Formula & Case & Functional & Remark & Result \\
\hline
nitrogen adatom on silver (100) & - & PBEsol & not checked against measurements & adsorption energy relative to the free atom (negative = bound) -3.242 eV \\
clean Mo(110) & ordered monolayer of the thiol C11H25NS (R-SH → RS* + ½ H2, R = 11-aminoundecyl) & BEEF-vdW on rev-vdW-DF2 geometries & this kind of calculation missed its lab check & molecular areal density of lowest energy per molecule (candidates 3.58, 4.09 and 4.77) 3.58 molecules/nm² \\
GaN & manganese–tin complex (Mn$_{\mathrm{Ga}}$–Sn$_{\mathrm{Ga}}$), N↑ − N↓ equivalent to 3 μB at q = +2 and 4 μB at q = +1 & r2SCAN + one-dimensional multiphonon theory with HSE06 coupling & the pair isn't bound at some charges; such values missed their lab check badly, and real capture can be far faster & direct multiphonon-emission cross section for valence-band hole capture at room temperature, q = +1 1e-16 cm² \\
ligand-loss step (cyclo[C(CH$_{2}$)CHCHCHCH])Ir(COD)(ad) → cyclo[C(CH$_{2}$)CHCHCHCH](ad) + Ir(COD)(ad) on the (100) facet of Ir & cod: 1,5-cyclooctadiene & harmonic transition-state theory on RPBE//rev-vdW-DF2 & an adsorbate's ring lies on the surface, and has nearly left its metal & log₁₀ of the forward rate constant k$_{f}$ (s⁻¹) at 200 °C 11.5; log₁₀ of the forward rate constant k$_{f}$ (s⁻¹) at 300 °C 11.9; log₁₀ of the forward rate constant k$_{f}$ (s⁻¹) at 400 °C 12.3 \\